Computed values

GGA-PBEsol run on ZnPb (P4/mmm) (remark: doubtful: the k-mesh, or the interpolation on it, may be too coarse) finished: bulk modulus = 53 GPa
GGA-PBE run on PbSn3Te4 (Pm-3m) finished: bulk modulus = 41 GPa
PET-OMAD-S+D3(BJ) (machine-learned potential) run on In2GaAl3P3As3 (Cm) finished: bulk modulus = 73 GPa
GGA-PBEsol run on cubic GaAs finished: bulk modulus = 71 GPa [experiment: bulk modulus 74.7 GPa]
MACE-MPA-0+D3(BJ) (machine-learned potential) run on Bi4Se3SCl4 (Pm) finished: bulk modulus = 26 GPa
r²SCAN run on cubic perovskite CaSnO3 (Pm-3m) finished: bulk modulus = 173 GPa [experiment: CaSnO3 (GdFeO3-type perovskite, Pnma): bulk modulus 163 GPa (isothermal, from high-pressure compression)]
r²SCAN run on rorisite (CaFCl) finished: bulk modulus = 56 GPa
PET-OMat-S (machine-learned potential) run on TaAg3Se4 (P-43m) finished: bulk modulus = 20 GPa
PET-OMAD-S+D3(BJ) (machine-learned potential) run on ordered In0.4Ga0.6P (R3m) finished: bulk modulus = 77 GPa
GGA-PBE run on MgZnSc4N4F4 (F-43m) finished: bulk modulus = 97 GPa
GFN1-xTB (tight binding) run on zinc-blende AlP (F-43m) finished: bulk modulus = 66 GPa [experiment: bulk modulus 95 GPa]
GGA-PBEsol run on Hf5ZrN8 (I-4) finished: bulk modulus = 133 GPa